Simulation summary

Crystal  Space group  Functional  Calculated minimum direct band gap [eV]  experimental value
CdS  P6₃mc  PBEsol  1.010  CdS (cubic, F-43m): band gap = 2.41 eV
ZrLa₂N₂S₂  P6̄m2  PBE0@PBE  2.080  -